Calculated properties

Within r2SCAN+rVV10, Rh/ZrN(100) (single adatom, bare surface) (remark: the program warned about an electronic state) is found to have a distance to the nearest Zr atom (at the easiest hop's saddle) of 2.49 Å, a height above the clean surface's outermost atom (at the easiest hop's saddle) of 1.92 Å, a Bader charge (at the easiest hop's saddle) of -0.76 e and a magnitude of its Hirshfeld spin moment (at the easiest hop's saddle) of 0.56 μB.